Simulation summary

When Li on Ga's site in wurtzite GaN (space group P63mc) (charge -1, spin 1/2, about C3v symmetry, nucleus: Li with 3 N at 1.96 Å, part of the defect, 2.45 Å from the atom with the most spin) is calculated with HSE06, the a_iso(⁷Li) is -6.51 MHz, the dipolar HFCC A_dip of ⁷Li (A∥ = A_iso + 2A_dip) is 2.46 MHz, the ⁷Li quadrupolar coupling constant C_Q is -0.40 MHz, the asymmetry parameter of the electric-field-gradient (EFG) tensor is 0.00, the net spin within the atom's Voronoi cell is 0.018 electrons and the site-projected net spin of s character (PAW sphere) is -0.001 electrons. When a complex of a missing zinc atom and lithium substituting for zinc (VZn–LiZn) in zinc(II) oxide (charge -2, spin 1/2, about C1 symmetry, nucleus: Li with 4 O at 1.92 to 1.98 Å, part of the defect, 1.98 Å from the atom with the most spin) is calculated with DD-PBE0 on HSE06 geometries, the a_iso(⁷Li) is -3.15 MHz, the dipolar HFCC A_dip of ⁷Li (A∥ = A_iso + 2A_dip) is 3.00 MHz, the ⁷Li quadrupolar coupling constant C_Q is -0.13 MHz and the net spin within the atom's Voronoi cell is -0.002 electrons.